{"formula": "RbNa2Au3Bi2", "sg": "R-3m", "xc": "WC", "remark": "doubtful: it includes the strain energy of another functional's geometry", "energy of formation [eV/atom]": -0.30}
{"formula": "Mn3Fe4", "sg": "R3m", "xc": "MACE-MPA-0 (machine-learned potential)", "remark": "not the ground state", "energy of formation [eV/atom]": 0.04}
{"formula": "Hf₂Ge", "sg": "I4/mcm", "xc": "SevenNet-0 (machine-learned potential)", "energy of formation [eV/atom]": -0.66}
{"formula": "CsPSSe₂", "sg": "Immm", "xc": "LDA", "remark": "doubtful: it includes the strain energy of another functional's geometry", "energy of formation [eV/atom]": -0.57}
{"formula": "MgLa6Sn", "sg": "P4/mmm", "xc": "PET-OMat-S (machine-learned potential)", "energy of formation [eV/atom]": -0.24}
{"formula": "HgCd₃S₄", "sg": "Pmn2₁", "xc": "HSE06", "energy of formation [eV/atom]": -0.61}
{"formula": "Al₄FeV₃Mn₈", "sg": "Pm-3m", "xc": "PBEsol", "remark": "doubtful", "energy of formation [eV/atom]": -0.26}
{"formula": "Pd₃PtTe₂Se₆", "sg": "P1", "xc": "r²SCAN+D3(BJ)", "energy of formation [eV/atom]": -0.36}
{"formula": "Ni₂WTi₃", "sg": "P4/mmm", "xc": "PBEsol", "energy of formation [eV/atom]": -0.26}
{"formula": "SbAsTe₃", "sg": "C2/m", "xc": "r²SCAN+D4", "remark": "doubtful: it includes the strain energy of another functional's geometry", "energy of formation [eV/atom]": -0.05}
{"formula": "Cd₂Li₂RbCsTe₄", "sg": "C222", "xc": "MS2", "remark": "doubtful: it includes the strain energy of another functional's geometry", "energy of formation [eV/atom]": -0.92}
{"formula": "MgSrBa₂", "sg": "P4mm", "xc": "LDA", "remark": "doubtful: it includes the strain energy of another functional's geometry", "energy of formation [eV/atom]": 0.12}
{"formula": "Al₄Ni₃Co₂Ti", "sg": "P4mm", "xc": "PBEsol", "energy of formation [eV/atom]": -0.59}
{"formula": "Ti₂HfTe₅Se", "sg": "Cc", "xc": "rev-vdW-DF2", "energy of formation [eV/atom]": -0.82}
{"formula": "ZnCdMg₂O₄", "sg": "I-42m", "xc": "HSE06", "remark": "doubtful: it includes the strain energy of another functional's geometry", "energy of formation [eV/atom]": -1.97}
{"formula": "YMg₆Ca₂", "sg": "P6/mmm", "xc": "HSE06", "remark": "doubtful: it includes the strain energy of another functional's geometry", "energy of formation [eV/atom]": -0.05}
{"formula": "Pd₄ZrHf₂Si₄", "sg": "Immm", "xc": "SevenNet-l3i5 (machine-learned potential)", "energy of formation [eV/atom]": -0.87}
{"formula": "Sn₂HfS₂Te₄", "sg": "Cm", "xc": "rev-vdW-DF2", "energy of formation [eV/atom]": -0.52}
{"formula": "Sc2WBiO8", "sg": "Cmmm", "xc": "HSE06", "remark": "doubtful: it includes the strain energy of another functional's geometry", "energy of formation [eV/atom]": -2.45}
{"formula": "V₅TaSi₂", "sg": "P-4m2", "xc": "r2SCAN", "energy of formation [eV/atom]": -0.44}
{"formula": "CaSr₃Ba₂", "sg": "Amm2", "xc": "LDA", "energy of formation [eV/atom]": 0.02}
{"formula": "BaCo2Si2", "sg": "I4/mmm", "xc": "LDA", "remark": "doubtful: it includes the strain energy of another functional's geometry", "energy of formation [eV/atom]": -0.56}
{"formula": "Cu6Se3SCl4", "sg": "R3", "xc": "MACE-MPA-0 (machine-learned potential)", "energy of formation [eV/atom]": -0.26}
{"formula": "MoAl₂Sr₃O₉", "sg": "P-3m1", "xc": "PBEsol", "energy of formation [eV/atom]": -2.90}